VASP (PBE) gives As/H/P-terminated Si(111) surface (1/3 coverage each) at a strain of +0.7% a grafting energy (ΔE_graft) of -0.165 eV per site, an ionization energy of 5.03 eV and an electron affinity (EA) of 4.50 eV.